Calculated properties

| compound | symmetry | method | result |
|---|---|---|---|
| intermetallic Y2Ni3CuSn4 | P-4m2 | r2SCAN meta-GGA | Sn 5s orbital occupancy per atom 1.4; E_F-referenced center of mass of the occupied Sn 5s partial DOS -8.03 eV; Sn 5p orbital occupancy per atom 3.1; E_F-referenced center of mass of the occupied Sn 5p partial DOS -3.28 eV |
| rubidium potassium silver fluoride (RbK2AgF6) | P2_1/c | r2SCAN meta-GGA | F 2p orbital occupancy per atom 5.7; DOS-weighted average of E − E_VBM over occupied F 2p states -2.15 eV |
| vanadium tin carbide (V2SnC) | R-3m | r2SCAN meta-GGA | V 3d orbital occupancy per atom 3.9; E_F-referenced center of mass of the occupied V 3d partial DOS -2.41 eV; Sn 5s orbital occupancy per atom 1.4; E_F-referenced center of mass of the occupied Sn 5s partial DOS -7.67 eV; Sn 5p orbital occupancy per atom 2.8; E_F-referenced center of mass of the occupied Sn 5p partial DOS -3.76 eV |
| Ag2CrO2(PO4) | C2/m | r2SCAN+U | O 2p orbital occupancy per atom 4.9; DOS-weighted average of E − E_VBM over occupied O 2p states -4.15 eV |
| Y2GeRuO8 | C2 | r2SCAN meta-GGA | Y 4d orbital occupancy per atom 1.1; DOS-weighted average of E − E_VBM over occupied Y 4d states -3.72 eV; Ge 4s orbital occupancy per atom 0.5; DOS-weighted average of E − E_VBM over occupied Ge 4s states -7.35 eV; Ge 4p orbital occupancy per atom 0.9; DOS-weighted average of E − E_VBM over occupied Ge 4p states -4.44 eV |
| indium fluoride (InF3) | R-3c | r2SCAN meta-GGA | In 5s orbital occupancy per atom 0.4; DOS-weighted average of E − E_VBM over occupied In 5s states -3.86 eV; In 5p orbital occupancy per atom 0.5; DOS-weighted average of E − E_VBM over occupied In 5p states -2.04 eV; F 2p orbital occupancy per atom 5.6; DOS-weighted average of E − E_VBM over occupied F 2p states -0.99 eV |
| Mg3Ag13 | P4mm | r2SCAN meta-GGA | Ag 4d orbital occupancy per atom 9.9; E_F-referenced center of mass of the occupied Ag 4d partial DOS -4.97 eV |
| La(SeO4)Cl | C2/m | r2SCAN meta-GGA | Cl 3p orbital occupancy per atom 5.4; DOS-weighted average of E − E_VBM over occupied Cl 3p states -0.84 eV; O 2p orbital occupancy per atom 4.8; DOS-weighted average of E − E_VBM over occupied O 2p states -2.98 eV |